DFT results

Formula, Symmetry, Case, Method, Remark, Result
amorphous indium-zinc oxide (5:1 In:Zn), -, "O atom (bonded to 3 In; 3.65 Å from the defect) at interstitial H (charge -1; as H on metal; nearest metals In at 1.9 Å, In at 2.0 Å, In at 2.7 Å, In at 2.9 Å and In at 3.4 Å)", HSE06 on r2SCAN geometries, such values missed their lab check; a learned potential made the glass; usually not the lowest form at this charge; includes a lasting rearrangement of the glass, ¹⁷O NMR quadrupolar coupling parameter C_Q 3.98 MHz
(111)-oriented SrTiO₃/CaTiO₃ perovskite superlattice, -, "3 and 1 cation planes in turn, stress-free, space group R3, pseudocubic axes a ≤ b ≤ c, single domain at 0 K and fixed strain", PBEsol, "the same calculation in r2SCAN+rVV10 missed its lab check; functionals disagree over twofold along one direction; functionals disagree on how polar it is; the cell is polar, so this may be a frozen ferroelectric's response; omits the quantum motion that keeps real SrTiO3 non-polar", average static dielectric constant 116; static permittivity ε_⊥ perpendicular to the layers 84.6; total (electronic + ionic) dielectric constant along a 115; static ε_r along b 116; c-axis static dielectric constant 118
amorphous HfO2 with 6.7 OH per nm², -, "reaction [C4H9S]* + HfCp2Cl2 → Cl* + [C4H9S]Hf(C5H5)2Cl (HfCp2Cl2 = dichlorobis(cyclopentadienyl)hafnium) at a full inhibitor layer of butanethiol (bound by BuSH + OH* → C4H9S* + H2O; 3.3 per nm²), 1.19 nm² cell, gas at 10 Pa", transition-state theory on r2SCAN+rVV10, not checked against measurements; an unconfirmed saddle; one patch of a glass that a learned potential made; with estimated vibrations, Arrhenius parameter E_a for the rate constant from the adsorbed state at 250 °C 0.87 eV; base-10 logarithm of the Arrhenius A factor for reaction from the adsorbed precursor state in s⁻¹ at 250 °C 11.4; log10 of the rate constant from the adsorbed state in s⁻¹ at 250 °C 3.0; log10 of the rate constant of the reverse reaction in s⁻¹ at 250 °C 9.3; log10 of the reactive sticking coefficient at 250 °C -7.7
gaseous HfFCl3, -, name: trichlorofluorohafnium, ωB97M-V without VV10//ωB97X-D3(BJ), not checked against measurements, mean static electronic polarizability volume α′ 11.7 Å3
diamond cubic Si, Fd-3m, "C on Si's site next to a vacancy of Si, in its lowest form at each charge", r2SCAN, -, "lowest eigenvalue of the elastic dipole tensor in charge state +1, with the Fermi level at the VBM (positive for lattice expansion) -21.3 eV; intermediate principal component of the defect elastic dipole in charge state +1, Fermi energy at the valence-band maximum, positive for a defect that expands the host -21.3 eV; largest elastic dipole eigenvalue at charge +1, Fermi energy at the valence-band maximum (positive if the lattice expands) -0.6 eV"
amorphous In-Ga-Zn-O (In:Ga:Zn = 2:1:2), -, "O atom (bonded to 2 In and 2 Zn; to 2 In, 1 Ga and 1 Zn without the defect; 2.80 Å from the defect) at an O vacancy holding one H (charge -1; as H on metal; the missing O was bonded to 2 Ga and 1 Zn; nearest metals Zn at 1.7 Å, Ga at 1.8 Å, Ga at 2.6 Å, Zn at 2.9 Å and In at 3.2 Å)", r2SCAN, "not checked against measurements; a learned potential made the glass; it may ionize in a larger cell; metals trap two of the electrons, and in HSE06 such forms are almost never as stable as charge +1; includes a lasting rearrangement of the glass; without the cell's charged background, about 0.2 eV higher per unit of positive charge; with the core hole its sign may differ", "ΔE_B(O 1s, initial state) with respect to the pristine-film O average -0.38 eV; initial-state oxygen 1s core-electron binding energy minus that of the same atom without the defect -0.39 eV"
Ti single atom + V_Se(top) in free-standing 1H-WSe₂ monolayer, -, -, rev-vdW-DF2 on r2SCAN+rVV10 geometries, the same calculation in r2SCAN+rVV10 missed its lab check, "−ΔE_ads at the most stable site, relative to the free atom 5.30 eV; energy at the top of the pass-through barrier, relative to the atom far from the sheet -1.70 eV; energy of the lowest-energy site referenced to the adatom on the pristine sheet -3.55 eV; energy change from an adatom on the pristine sheet to the transition state for crossing the sheet 0.05 eV"
porous organosilicate glass (SiCOH) with two methyl groups to three Si (modelled as Si27C18O45H54), -, "one HF molecule, at one cell's bottleneck, centred 2.59 Å from the nearest atom of the undisturbed glass, closest contact H to O 2.27 Å", r2SCAN+rVV10, not checked against measurements; the glass is a bond-switching model; a lower path may be missing, "bottleneck energy of the easiest permeation path through the glass, relative to the permeant in vacuum -0.24 eV; migration barrier from the lowest-energy site to the highest saddle point on the most favorable path through the glass 0.28 eV; ZPE-corrected minus uncorrected permeation barrier 0.04 eV"
F-for-Te substitution in a freestanding 2H-phase MoTe₂ monolayer, -, -, HSE06, "the spin is unsure; may be a broken-symmetry spin state; such sites, shapes and spins missed their lab check", net magnetic moment from spin at q = -1 2 μB
gas-phase dissociation GaMe3(NCMe)⁻ → GaMe2(NCMe) + CH3⁻, -, NCMe: acetonitrile, ωB97M-V//ωB97X-D3(BJ), not checked against measurements, E_diss at 0 K 3.42 eV
single Mo adatom on the Co_0.75Mn_0.25 top layer of Co(0001), -, -, transition-state theory on RPBE, not checked against measurements; the added element's arrangement is assumed, single-path hopping rate in the most favorable direction at 25 °C 2800 s⁻¹; single-path hopping rate in the most favorable direction at 100 °C 200000 s⁻¹; single-path hopping rate in the most favorable direction at 250 °C 2.6e+07 s⁻¹; single-path hopping rate in the most favorable direction at 400 °C 3.8e+08 s⁻¹
electron-induced heterolytic cleavage AlH(SH) → Al(SH)⁺ + H⁻ in the gas phase, -, -, ωB97M-V//ωB97X-D3(BJ), not checked against measurements, thermochemical reaction threshold ΔE(0 K) 9.43 eV
reduced-density amorphous InGaZnO₄ (ρ = 4.75 g cm⁻³), -, "O atom (neighbours Ga at 1.86 Å (which has 4 O), Zn at 1.99 Å (4 O), In at 2.34 Å (6 O), In at 2.44 Å (5 O); 2.9 Å from the defect) at an O vacancy holding one H (charge -1; as H on metal; the missing O was bonded to 2 In and 1 Zn; nearest metals Zn at 1.8 Å, In at 2.3 Å, In at 2.3 Å, Ga at 3.2 Å and Ga at 3.7 Å)", LAK ΔSCF on r2SCAN geometries, "not checked against measurements; a learned potential made the glass; metals trap two of the electrons, and in HSE06 such forms are almost never as stable as charge +1; without the cell's charged background, about 0.2 eV higher per unit of positive charge", O 1s XPS binding energy shift vs. the mean over O atoms in the defect-free film -0.58 eV
Mo3Si, Pm-3n, 0.2 at.% excess Si, PBEsol + transition-state theory with r2SCAN vibrations, the same calculation in r2SCAN missed its lab check on diffusion in compounds; a lower path may exist, "activation energy for net-transport (not tracer) diffusion of Si at 300 °C 3.19 eV; lg D of Si at 100 °C, mass-transport diffusivity rather than tracer diffusivity, D in cm² s⁻¹ -48.0; lg D of Si at 300 °C, mass-transport diffusivity rather than tracer diffusivity, D in cm² s⁻¹ -33.0; lg D of Si at 400 °C, mass-transport diffusivity rather than tracer diffusivity, D in cm² s⁻¹ -28.8"
amorphous In-Ga-Zn oxide (In:Ga:Zn = 1:1:4), -, "O atom (bonded to 1 Ga and 2 Zn at 1.82 to 1.92 Å), defect-free, quenched sample 4", r2SCAN, such values missed their lab check; a learned potential made the glass, ¹⁷O NMR quadrupolar coupling parameter C_Q 5.23 MHz; quadrupolar asymmetry 0.56
monoclinic (P21/c) ZrO2 with Lu on 12.5% of the cation sites and Nb on 12.5% of the cation sites, -, "stress-free, one quasi-random Zr24Lu4Nb4O64 cell", HSE06, not checked against measurements, calculated band-gap energy (counting any defect levels) 4.47 eV